Zr4TiAg (P4/mmm) by PBEsol => resistivity at 300 K 89.0 μΩ cm